Simulation summary

Formula & Symmetry & Functional & Remark & Largest atomic spin magnetic moment [μ_B] \\
\hline
MnSe & R-3m & hybrid DFT (HSE06) & not the ground state & 4.570 \\
Cs$_2$LiMnH$_6$ & P$\bar{3}$m1 & PBEsol+U & - & 2.707 \\